First-principles data

Calculations on Zn2SnO4 (P4122) doped with 1.5×10^21 cm^-3 Zr on Zn sites (6.25% substitution) (periodic array of neutral dopants, site beside 6 O, at the undoped r2SCAN lattice, site symmetry 2) with r2SCAN (remark: not checked against measurements; another form is close in energy, and other methods may prefer it) yield an eigenstrain along the c axis of 0.951 %, a relative change in lattice parameter perpendicular to c at zero stress of 0.916 %, a linear lattice dilation per unit dopant density of 6.01 Å^3 and a calculated strain-only band gap change ΔEg on doping of -0.116 eV.